## thermal ALD of Cu on Cu(111) using Cu(dmap)2 followed by Al(CH3)3, doses: 10 Pa for 2 s then 100 Pa for 10 s, with 5 s purges, dmap: 1-dimethylamino-2-propoxide
a mean-field microkinetic model on RPBE//rev-vdW-DF2 (worse than guessing on published processes) results
remark: this model missed its lab check; deposition by the precursor itself is probably false at low temperatures; the precursor already loosens a ligand as it lands; the model has no sink for the precursor's carbon, so any that stays limits growth; no growth of Cu, with solid Cu9Al4 favoured; that may be false, as this functional puts deposition too far uphill; the co-reactant alone keeps depositing its own metal
net Cu atom uptake per ALD cycle at 400 °C: 0.00 atoms/nm²